* Cs2FeCrF8 [P-62m]: r²SCAN+rVV10 volume per atom 16.9 Å³/atom
* BaInAlSe4 [I222]: r²SCAN+rVV10 volume per atom 29.7 Å³/atom